According to r²SCAN+rVV10, BeZnS2 (R3m) has a formation enthalpy of -1.1 eV per atom.
At the r²SCAN+rVV10 level, ZnHgS2 (I-42d) shows a formation enthalpy of -0.6 eV per atom.